Computed values

clean Si(100)-p(2×2) with buckled dimers, one impact of a neutral 5 eV F atom, incident along the normal, aimed at a point 0.1 Å from the highest Si atom, on a line that passes 0.10 Å from Si at the top and 1.82 Å from Si 1.4 Å below the top, slab at 0 K by r2SCAN molecular dynamics (remark: one trajectory, not a mean) => maximum depth d_max of F below the topmost host atom (negative above it) 0.33 Å, r_min(projectile–Si) over the trajectory 1.19 Å